Calculated properties

Q: What does DFT (r2SCAN) give for ordered Nb₃In₀.₂₅Al₀.₇₅ [Pmmm, orthorhombic] (ε_[010] = -1.5%, uniaxial)?
A: The distance from niobium to the furthest atom in its first coordination sphere is 3.273 Å and the average strain perpendicular to the loading direction is 0.526 %.

Q: What does DFT (r2SCAN) give for monoclinic iron(III) niobate [P2/c, monoclinic] (+2% equibiaxial strain in (001))?
A: The distance from niobium to the furthest atom in its first coordination sphere is 2.207 Å and the out-of-plane strain normal to (001) is -1.698 %.

Task: estimate the r²SCAN+D3(BJ) result for Nb₂WMoSe₈ [Pmm2, orthorhombic].
Answer: distance from niobium to the furthest atom in its first coordination sphere 2.581 Å

Task: estimate the DFT (r2SCAN) result for Ti₆NbAl₅ [P2/m, monoclinic] (external pressure of 16 GPa).
Answer: distance from niobium to the furthest atom in its first coordination sphere 2.897 Å and (V − V0)/V0 -9.988 %

Q: What does hybrid DFT (HSE06) give for CaNb₂S₆ [C2/m, monoclinic] (ε_[100] = -1%, uniaxial)?
A: The distance from niobium to the furthest atom in its first coordination sphere is 2.779 Å and the average strain perpendicular to the loading direction is 0.380 %.

Q: What does DFT (r2SCAN) give for Nb₆AlGaC₂ [Amm2, orthorhombic] (+2% equibiaxial strain in (010))?
A: The distance from niobium to the furthest atom in its first coordination sphere is 2.221 Å and the out-of-plane strain normal to (010) is -2.082 %.

Q: What does DFT (r2SCAN) give for Nb₁₁Ru [Immm, orthorhombic] (ε_[010] = +1.5%, uniaxial)?
A: The distance from niobium to the furthest atom in its first coordination sphere is 3.418 Å and the average strain perpendicular to the loading direction is -0.442 %.

Task: estimate the DFT (r2SCAN) result for TaNbMo2 [Pmmm].
Answer: distance from niobium to the furthest atom in its first coordination sphere 2.823 Å